At the r2SCAN+rVV10 level, CeBr2 (P63/mmc) shows a formation energy of -1.97 eV per atom.
According to HSEsol, rhombohedral Sr<sub>3</sub>Sc<sub>4</sub>O<sub>9</sub> (#146) has a volume of 13.3 Å³ per atom.
According to r²SCAN, the monoclinic BaPt<sub>2</sub>SnSb (1 0 0) surface (#11) has a work function of 3.75 eV.
At the r²SCAN level, the monoclinic Ag<sub>8</sub>In<sub>3</sub> (0 1 0) surface (#11) shows a surface energy of 0.76 J/m².
According to the RPA on formation and cohesion (on r2SCAN's orbitals), hexagonal Zr<sub>2</sub>NbB<sub>6</sub> (#191) (remark: from hcp Zr) has a formation energy by the RPA of -0.96 eV per atom.
At the the study of a defect (r2SCAN, against HSE06's band edges, with one trapped carrier's self-interaction removed) level, an interstitial Na atom in tetragonal Cu<sub>2</sub>GaAlS<sub>4</sub> (#82) shows a defect's formation energy in mid-gap, under the growth that favours it of 2.66 eV and an interstitial's formation energy in mid-gap, from its element of 0.86 eV.
At the HSE06+D3 level, tetragonal CuZn<sub>2</sub>AlTe<sub>4</sub> (#121) shows a formation energy of -0.47 eV per atom.
According to RPBE, the (11-21) surface of ZrCoGa (P-62m) has an adsorption energy of H by RPBE of -0.79 eV, an adsorption energy of NH by RPBE of -0.89 eV and an adsorption energy of H less that of NH by RPBE of 0.10 eV.